Computed values

Formula	Case	Theory	Remark	Molecular adsorption energy (negative if bound) [eV]
bare amorphous HfO2 substrate	tricarbonyl(trimethylenemethane)ruthenium adsorbed on a full inhibitor layer of aniline (bound by aniline → C6H6N* + H*; 1.7 per nm²), less one molecule per cell,, 1.19 nm² cell	rev-vdW-DF2//r2SCAN+rVV10	not checked against measurements; one patch of a glass that a learned potential made; the reference layer relaxed to a lower form	-0.85
pristine TiN(100)	bis(1-dimethylamino-2-propoxo)copper adsorbed, 1.78 nm² cell	optB88-vdW//r2SCAN+rVV10	not checked against measurements; the adsorbed molecule has a nearly broken bond	-4.36
clean tungsten (110) surface	dimethylbis(methylcyclopentadienyl)hafnium adsorbed on a full inhibitor layer of acetylacetone (enol) (bound by Hacac → C5H7O2* + ½ H2; 2.7 per nm²), less one molecule per cell,, 1.48 nm² cell	r2SCAN+rVV10	not checked against measurements	-1.54
Ru(0001), with a quarter layer of O in hcp hollows (2×2)	MoCl5 adsorbed on a full inhibitor layer of aniline (bound by aniline → C6H6N* + ½ H2; 4.0 per nm²), 1.76 nm² cell	rev-vdW-DF2//r2SCAN+rVV10	not checked against measurements; the adsorbed precursor is ionized, so this holds only at about one per cell	-1.29
amorphous SiO2 surface bearing 4.1 OH groups per nm²	bis(ethylcyclopentadienyl)ruthenium adsorbed on a full inhibitor layer of phenol (bound by phenol + OH* → C6H5O* + H2O; 4.1 per nm²), 1.45 nm² cell	HSE06-D3(BJ)//r2SCAN+rVV10	not checked against measurements; one patch of a glass that a learned potential made; the slab has a lower form	-0.94
clean copper (110) surface	MoCl5 adsorbed on a full inhibitor layer of butanethiol (bound by BuSH → C4H9S* + ½ H2; 5.6 per nm²), less one molecule per cell,, 1.08 nm² cell	optB88-vdW//r2SCAN+rVV10	not checked against measurements; it binds more strongly between the inhibitors; the adsorbed precursor is ionized, so this holds only at about one per cell	-1.42